Calculated properties

BiLaTe (Pnma, no. 62) by r²SCAN -> electron-phonon coupling λ with 0.1 electrons per atom in r2SCAN 0.67, logarithmic mean energy of the phonons that couple with 0.1 electrons per atom in r2SCAN 7.8 meV, superconducting temperature by anisotropic theory with 0.1 electrons per atom in r2SCAN 2.9 K, superconducting temperature with 0.1 electrons per atom in r2SCAN 2.7 K
CuMg2InS4 (I-42m) by Boltzmann equation in r2SCAN -> share of the lattice thermal conductivity that is tunnelling between modes at 300 K by the Boltzmann equation in r2SCAN 2.15 %, ratio of the best direction's lattice thermal conductivity to the worst's at 300 K by the Boltzmann equation in r2SCAN 1.34, lattice thermal conductivity in its worst direction at 300 K by the Boltzmann equation in r2SCAN 6.73 W/(m K), mean width of the phonons, as a share of their frequency, at 300 K by the Boltzmann equation in r2SCAN 2.40 %, mean lattice thermal conductivity in r2SCAN at 300 K 8.24 W/(m K)
Ca2Ti3O8 (C2/m), (31-1) surface by r2SCAN+U -> surface energy 0.77 J/m²
In2HgCu2S5 (Cm, no. 8) by HSE -> volume 22.4 Å³ per atom